SevenNet-l3i5 (machine-learned potential) run on LuSiO [R-3m, #166], +3.38% shear strain between [11-20] and [1-100] finished: energy relative to the unstrained cell = 2.480 meV/atom, shear stress = 1.476 GPa
MACE-MPA-0 (machine-learned potential) run on CaCoNi2Ga4 [R-3m], +0.75% biaxial strain in the (10-10) plane finished: energy relative to the unstrained cell = 0.703 meV/atom, mean in-plane stress, positive in tension = 0.935 GPa